| Formula | Space group | System | Theory | V/N [Å3/atom] |
|---|---|---|---|---|
| KNi3ZnAs3 | Cmcm | spin-paired calculation | r2SCAN+rVV10 | 16.6 |